Relaxed structures from a DFT study of one H2O molecule in amorphous As2Se3

They can include metastable forms, forms that only their symmetry keeps from distorting, and reference structures, such as a clean host or a free molecule. Many lattices were held, and may come from another functional. Learned potentials proposed many of the starting structures, and made any amorphous part.

A cell of the film with one added H2O (42 As, 2 H, 1 O and 63 Se atoms), relaxed in r2SCAN+rVV10:
108
Lattice="14.635 -0.0197 0.0833 -0.0248 14.6683 -0.4297 0.09 -0.4382 14.8518" pbc="T T T"
As 2.049 4.865 -0.013
Se 5.567 12.162 -0.002
As 10.502 9.741 0.168
Se 4.164 5.896 0.581
As 3.345 11.575 0.736
Se 11.947 11.57 0.717
Se 2.403 13.796 0.676
Se 13.692 9.995 0.872
Se 7.64 0.539 1.115
As 9.309 13.58 1.333
As 6.986 10.789 1.42
As 10.385 6.795 1.573
As 10.528 2.025 1.71
Se 12.751 6.539 1.972
Se 5.868 3.238 2.128
Se 12.638 3.179 2.074
Se 0.985 7.936 2.428
Se 10.056 9.018 2.459
Se 0.147 0.985 2.605
As 13.349 8.705 2.906
Se 6.453 7.514 2.966
Se 0.611 12.068 3.039
Se 8.172 12.231 2.97
As 1.84 14.152 2.982
Se 10.645 0.22 3.345
As 7.029 1.456 3.283
Se 9.629 5.294 3.32
Se 5.259 14.479 3.262
Se 2.612 3.111 3.426
As 4.696 4.194 4.021
As 2.211 9.24 4.078
As 7.348 5.664 4.21
As 12.556 3.353 4.471
Se 14.322 4.978 4.685
As 7.282 8.989 4.722
As 13.711 1.149 4.837
Se 12.338 11.759 4.752
Se 3.001 7.271 5.26
As 3.997 0.862 5.437
As 14.642 12.018 5.436
As 1.613 3.893 5.506
H 10.451 5.598 5.464
Se 0.642 9.726 5.839
Se 5.455 10.075 5.841
Se 5.476 2.785 5.853
Se 7.632 7.093 6.165
Se 11.125 8.55 6.233
As 9.534 2.521 6.257
Se 8.293 0.398 6.417
Se 0.673 1.87 6.381
O 10.538 5.427 6.427
Se 9.233 11.613 6.359
Se 4.801 13.746 6.477
H 9.97 6.096 6.85
As 11.46 10.854 6.812
As 11.738 -0.152 6.941
As 3.874 8.652 7.045
As 9.528 13.745 7.549
As 12.922 5.546 7.658
Se 11.316 2.085 7.797
Se 8.292 3.934 7.789
As 12.859 7.981 7.827
Se 5.255 7.019 8.188
Se 13.244 13.838 8.246
Se 0.591 5.551 8.389
Se 3.387 13.525 8.351
As 6.773 2.25 8.575
As 3.728 4.401 8.626
Se 5.538 10.907 9.054
As 7.528 9.537 9.279
As 7.108 13.78 9.417
Se 11.784 6.668 9.51
As 0.109 3.565 9.633
Se 2.336 2.678 9.678
Se 3.621 6.512 9.87
Se 5.658 3.9 9.956
As 9.19 11.302 9.97
As 11.704 13.854 10.126
As 4.866 0.217 10.158
Se 8.098 1.287 10.336
Se 1.811 9.764 10.327
As 12.487 10.375 10.662
Se 7.711 6.476 11.073
As 0.399 7.898 11.111
Se 4.961 11.315 11.303
Se 6.811 8.648 11.378
Se 8.015 12.824 11.435
Se 12.451 1.266 11.51
Se 10.28 9.809 11.482
Se 12.989 12.518 11.647
Se 10.304 4.682 11.935
Se 14.523 4.256 12.047
As 3.481 9.493 12.01
Se 4.156 -0.178 12.401
As 2.084 5.099 12.397
Se 13.408 9.117 12.474
As 3.958 2.21 12.686
As 10.575 1.473 13.019
As 9.134 6.532 12.981
Se 1.469 7.315 13.191
As 5.712 5.002 13.49
Se 2.282 11.012 13.472
Se 6.158 2.65 13.594
Se 11.272 3.64 13.815
Se 8.505 10.338 14.349
Se 2.571 2.09 14.654
Se 7.703 5.574 14.703
Se 11.605 0.24 14.812
